Simulation summary

According to r2SCAN, NiAs-type ScTe (+2% strain applied along the [1-100] axis) (remark: doubtful) has an average vF of 2.848 10⁵ m/s. At the LDA (VWN) level, Hf2 Rh1 Ru1 (space group #225) (remark: doubtful) shows an average vF of 4.171 10⁵ m/s. At the HSE12s level, Ag1 Cd1 (space group #141) (remark: doubtful) shows an average vF of 13.96 10⁵ m/s. According to HSE06, Ba3La (space group Pm-3m) has an average vF of 2.146 10⁵ m/s.